Computed values

PBEsol run on Al6 As5 Ga1 P2 (R3m) finished: mean electron mass = 0.32 m_e
HLE17 run on Co4 Ge3 Nb2 Si1 Ta2 (I-42m) (remark: doubtful) finished: mean electron mass = 1.32 m_e
PBEsol run on Cd1 Mg1 S1 Se4 Zn3 (Cm) finished: mean electron mass = 0.12 m_e
r2SCAN run on Si1 Te4 Zn2 (I-42m) finished: mean electron mass = 0.58 m_e
HISS run on Ba2CdAl2O6 (C2/m) finished: mean electron mass = 0.39 m_e
HLE17 run on Hg1 Se4 Te1 Zn4 (Imm2) finished: mean electron mass = 0.13 m_e
PBEsol run on PbHg2Zn2Se5 (I-4m2) finished: mean electron mass = 0.10 m_e
r2SCAN run on Ca1 K2 O4 Pb1 (P2/m) finished: mean electron mass = 0.38 m_e
r2SCAN run on Ba2 Ca1 Pb1 S4 (P2/m) (remark: doubtful) finished: mean electron mass = 0.50 m_e
r2SCAN run on ordered Ba0.5Sr0.5Te (R3m) finished: mean electron mass = 0.52 m_e
PBEsol run on Ag3 K1 Na2 P1 Sb1 (R3m) finished: mean electron mass = 0.21 m_e
v2-sregTM run on Hg2 Pb1 Te4 Zn1 (P3m1) finished: mean electron mass = 0.08 m_e
r2SCAN-L run on Na1 S1 Sc1 Se1 (R3m) finished: mean electron mass = 1.04 m_e
HSE06+D3(BJ) run on Hf1 Pt1 S3 Te1 (P3m1) finished: mean electron mass = 0.56 m_e
LAK run on Au1 O2 Sc1 (P6_3/mmc), biaxially strained by +1% in the (0001) plane (remark: doubtful) finished: mean electron mass = 0.78 m_e
vdW-DF-cx run on Al2 Ga2 N3 P1 (Cmm2) (remark: doubtful: the gap is so narrow that the bands may be inverted) finished: mean electron mass = 0.29 m_e